Computed values

PBE run on SnSi₂Ge₃ (I4̄m2), under biaxial strain of +1.5% in the (001) plane finished: strain normal to the (001) plane = -1.114 %